Calculated properties

With r²SCAN, we obtain for a (110) surface slab of InFeTi2 (about 8 Å thick (on the ordered crystal's own axes), with Cd for the outermost In) an electron work function of 4.29 eV.
Calculations on Sb substituting for Te in CuAlSTe in Cc (1 in 8) with r²SCAN yield a net μ_spin per cell of 1 μB and a maximum atom-resolved spin moment of 0.184 μB.
Calculations on In substituting for Au in Ni2AuSn4 in R-3m (1 in 4) with PBEsol yield a near-Fermi-level density of states (DOS, window half-width ≈ 0.4 eV) of 0.393 states/eV per atom.
With r²SCAN, we obtain for Cu substituting for Ni in Mg2NiO4 in Imma (1 in 4) a unit cell dimension a of 5.836 Å, a unit cell dimension b of 5.828 Å, a cell parameter along the c axis of 8.316 Å, a doped-site bond distance d_avg, averaged over the 6 nearest neighbours of 1.950 Å and an atomic volume change ΔΩ/Ω_0 of 0.784 %.
With PBEsol, we obtain for a neutral Te monovacancy in LaSrTeSe in R3m, no. 160 (28-atom cell, from the pure elements) a defect formation energy of 3.99 eV.
With r²SCAN, we obtain for ordered Ba0.5Sr0.25Ca0.25Se0.25S0.75 in Pm, no. 6 (remark: doubtful) an electron band mass of 0.44 m_0.
With LDA, we obtain for AuIrV3Nb3 in R3, no. 146 (remark: doubtful: it includes the strain energy of another functional's geometry) a V6IrAu–Nb6IrAu mixing energy (Pm-3 endmembers as reference) of 42.45 meV/atom.
Calculations on Mn3Co in I4/mmm with MACE-MPA-0 (machine-learned potential) (remark: without LO-TO splitting) yield a highest optical phonon frequency at Γ of 195 1/cm.
With HSE06, we obtain for the (001) surface of SnSr2 in Pnma, no. 62 (10.0 Å film) a calculated band gap E_g of 0.48 eV.
With r²SCAN, we obtain for SnPbBi2O6 in R3, no. 146 (remark: doubtful) an electron band mass of 0.86 m_0.
Calculations on the (100) surface of Mo4Sc3 in I4/mmm, no. 139 (4.8 Å film) with HISS yield an electron work function of 3.38 eV.
With PET-MAD-S 1.6 (machine-learned potential), we obtain for Ba2GaSnAs in P21/m a Hill shear modulus of 15.59 GPa, an E_VRH of 39.60 GPa, a ν_VRH of 0.270, a polycrystalline longitudinal sound velocity of 3.163 km s⁻¹, a S-wave velocity of the polycrystalline material of 1.774 km s⁻¹ and a θ_D from the mean sound velocity of 177.9 K.
With vdW-DF-cx, we obtain for Y replacing Ca in AuCaSr2 in Cmcm, no. 63 (1 in 6) a near-Fermi-level density of states (DOS, window half-width ≈ 0.4 eV) of 0.998 states/eV per atom.
Calculations on Na replacing Ca in NbCaO3 in R3c, no. 161 (1 in 6) with r²SCAN yield a substitution energy E_sub of 0.91 eV.
Calculations on a neutral Sr vacancy in Sr2BiF2 in I4/mmm (25-atom cell, from the pure elements) with PBEsol yield a defect formation energy of 3.91 eV.
With r²SCAN, we obtain for the (010) surface of HgNaSe in C2/m, no. 12 (8.0 Å film) a valence band maximum below the vacuum level of 5.14 eV.
With r2SCAN+rVV10, we obtain for a two-dimensional (2D) nanosheet of RhMnCl6 in C2, no. 5 (1 layer) a CBM depth below vacuum of 6.42 eV.
Calculations on the (10-10) surface of SnY2C in P6_3/mmc, no. 194 (6.2 Å film) with WC yield a near-Fermi-level density of states (DOS, window half-width ≈ 0.2 eV) of 0.823 states/eV per atom.
With PBEsol, we obtain for LaY3Hf3 in Amm2 a near-Fermi-level density of states (DOS, window half-width ≈ 0.4 eV) of 1.399 states/eV per atom and an Y4Hf3–La4Hf3 mixing energy (I4/mmm endmembers as reference) of 5.199 meV/atom.
Calculations on the (100) surface of FrNaH2 in P4/nmm (18.0 Å film) with HSE06 yield a calculated minimum direct energy gap of 3.322 eV.
With optB88-vdW, we obtain for the (010) surface of Sr3In4Ga2 in C2/m (9.7 Å film) a calculated band gap E_g of 0.00 eV.
Calculations on Cl replacing B in Ni2PdB in Cmcm, no. 63 (1 in 6) with HSE06 (remark: doubtful: it relaxed to a cell whose proportions differ from the given one's by over 8%) yield a near-Fermi-level density of states (DOS, window half-width ≈ 0.4 eV) of 0.373 states/eV per atom.
Calculations on a two-dimensional (2D) nanosheet of TlOsOCl4 in C2/m, no. 12 (1 layer) with rVV10 yield a ΔE_f of -0.89 eV/atom.
With vdW-DF-cx, we obtain for a (110) film of ZrTiPd2 (about 13 Å thick (on the ordered crystal's own axes), with Ni for the outermost Pd) an electron work function of 3.08 eV.